AgRh2Fe (space group P4/mmm, no. 123)
functional: SevenNet-0 (machine-learned potential)
remark: not the ground state; doubtful: it relaxed to a cell whose proportions differ from the given one's by over 8%
bulk elastic modulus: 143 GPa